Y2BiTe (R-3m) by DFT (r2SCAN) -> heat of formation -1.37 eV/atom
OTl<sub>2</sub> (R-3m, rhombohedral) by rev-vdW-DF2 -> calculated largest gap near E<sub>F</sub> 0.469 eV, calculated energy gap between occupied and unoccupied states 0.469 eV
gamma′-Co<sub>4</sub>N, P replacing N, sublattice concentration 1/8 by PET-OMat-S (machine-learned potential) -> substitution energy 0.91 eV
tetragonal spinel Cu<sub>2</sub>GeO<sub>4</sub>, Nb replacing Cu, sublattice concentration 1/8 by r2SCAN0 -> calculated energy gap between occupied and unoccupied states 2.162 eV, total magnetic moment per cell 0.000 μ_B, maximum local spin moment 0.818 μ_B
Al<sub>2</sub>CaRh<sub>2</sub> (P4/mbm, tetragonal), (100) surface, 11.1 Å thick layer by DFT-PBEsol -> surface energy σ 1.92 J/m2
Ge<sub>2</sub>Ni<sub>4</sub>Sc<sub>3</sub>Si<sub>2</sub> (Immm, orthorhombic) by DFT (r2SCAN) -> heat of formation -0.86 eV/atom
BiOsSe (P2<sub>1</sub>/c, monoclinic), (100) surface, 12.0 Å thick layer by DFT-PBEsol -> surface energy σ 1.15 J/m2
CuLaNi<sub>3</sub> (Imma, orthorhombic), neutral missing Ni atom (6-fold site), relative to the pure elements, supercell of 30 atoms by DFT (r2SCAN) -> E<sub>form</sub> 0.96 eV
delta-Al<sub>3</sub>Pd<sub>2</sub> (P-3m1, trigonal), Cu replacing Al (11-fold site), Cu doping level: 5.56% by mBEEF -> density of states N(E) averaged over approximately E<sub>F</sub> ± 0.4 eV 0.268 states/eV per atom
Ag<sub>2</sub>Al<sub>4</sub>Cu<sub>3</sub>Ti (Cm, monoclinic) by DFT (r2SCAN) -> lattice parameter a 12.95 Å, lattice parameter b 4.163 Å, lattice parameter c 6.442 Å
Co<sub>7</sub>Fe (P-6m2, hexagonal), (11-20) surface, 3.7 Å thick layer by HISS -> magnetic moment 2.14 μB/atom
BaPtZn (P-6m2, hexagonal), (11-20) surface, 8.8 Å thick layer by DFT-PBEsol -> surface energy σ 0.78 J/m2
NbS<sub>6</sub>Sn<sub>2</sub>, Al replacing Sn in a sheet, sublattice concentration 1/8 by HSEsol+SOC -> workfunction 6.19 eV
Ba<sub>3</sub>O<sub>9</sub>Ti<sub>4</sub> (R-3m, rhombohedral), Cs replacing Ba (12-fold site), sublattice concentration 1/6 by DFT (LDA) -> density of states N(E) averaged over approximately E<sub>F</sub> ± 0.4 eV 0.529 states/eV per atom
CsLaSTe (R3m, rhombohedral), (11-20) surface, 11.2 Å thick layer by DFT (r2SCAN) -> conduction band minimum below the vacuum level 2.12 eV
HgPSbSn<sub>3</sub> (P2<sub>1</sub>/m, monoclinic), (010) surface, 4.0 Å thick layer by DFT (r2SCAN) (remark: doubtful: it includes the strain energy of another functional's geometry) -> surface energy σ 0.33 J/m2